First-principles data

r²SCAN with the gap of HSE06, with independent particles gives TmMn2O5 [Pbam] a film k at 193 nm of 1.26 and an index of refraction of the film at 193 nm of 2.27.